Calculated properties

gas-phase dissociation CH2FCHF → CHF=CHF + H, parent molecule: 1,2-difluoroethyl radical
functional: r²SCAN-D4//ωB97X-D3(BJ)
remark: not checked against measurements
bond dissociation energy at 0 K: 1.78 eV